Calculated properties

Within LDA, FeInIr₂O₇ [Imma] (remark: not the ground state; doubtful: it includes the strain energy of another functional's geometry) is found to have an excess enthalpy over a mechanical mixture of Fd3̄m In₂Ir₂O₇ and Fd3̄m Fe₂Ir₂O₇ of -11.24 meV per atom.